{"compound": "regular Si-Si bond with added 2 F near the interface of SiO2 on Si0.75Ge0.25(001) strained to Si", "system": "depth in Si0.75Ge0.25 = 1.6 Å, relative to interface 1", "method": "DFT (r2SCAN)", "remark": "one site in one model; its depth differs with its charge; not checked against measurements", "binding energy (positive if bound) relative to 2 separate atoms of interstitial F 8.4 Å into the Si0.75Ge0.25 (Fermi level at the VBM of Si0.75Ge0.25) [eV]": 3.68, "binding energy (positive if bound) relative to 2 separate atoms of interstitial F 8.4 Å into the Si0.75Ge0.25 (Fermi level at mid-gap of Si0.75Ge0.25) [eV]": 4.25, "binding energy (positive if bound) relative to 2 separate atoms of interstitial F 8.4 Å into the Si0.75Ge0.25 (Fermi level at the CBM of Si0.75Ge0.25) [eV]": 3.90}